First-principles data

Task: estimate the PBEsol on r2SCAN+rVV10 geometries result for a vacuum-separated Hf$_{0.5}$Zr$_{0.5}$O$_{2}$ (-111) slab containing 6 cation layers and constructed from the monoclinic structure (space group P21/c) (Hf and Zr in alternate planes, bare, doped with 2 Dy for Hf and 1 O vacancy per 44 Å² cell, dopants in the second cation layer) (remark: the same calculation in r2SCAN+rVV10 missed its lab check; includes a move of the O vacancy to the surface).
Answer: E$_{seg}$ of Dy from mid-film, negative = favorable -0.486 eV per Dy